{"formula": "AgPdF6", "sg": "P-1, No. 2", "case": "Cl(F) (site 1 of 6), 1 out of 36", "xc": "HSE06", "remark": "doubtful: it includes the strain energy of another functional's geometry", "energy of substitution [eV]": 1.19}
{"formula": "NbTi4HfN6", "sg": "P3m1, No. 156", "case": "Sn(Ti) (site 1 of 4), 1 out of 16", "xc": "PBEsol", "energy of substitution [eV]": 7.00}
{"formula": "Al10NiMo", "sg": "R-3, No. 148", "case": "Li(Ni), 1 out of 4", "xc": "PET-OMat-S (machine-learned potential)", "energy of substitution [eV]": 0.48}
{"formula": "BCuHg2Se4", "sg": "I-4", "case": "zinc at the boron position, sublattice concentration 1/5", "xc": "N12", "energy of substitution [eV]": -0.66}